- amorphous InGaZnO₄, O atom (neighbours Ga at 1.87 Å (which has 4 O), Ga at 1.87 Å (4 O), In at 2.13 Å (4 O); 2.81 Å from the defect) at an O vacancy holding one H (charge +1; as H on metal; the missing O was bonded to 3 In and 1 Ga; nearest metals In at 2.2 Å, Ga at 2.3 Å, In at 2.3 Å, In at 2.7 Å and Ga at 3.6 Å): LAK ΔSCF on r²SCAN geometries (remark: not checked against measurements; a learned potential made the glass; without the cell's charged background, about 0.2 eV higher per unit of positive charge) ΔBE(O 1s) relative to the O mean in the defect-free film 0.43 eV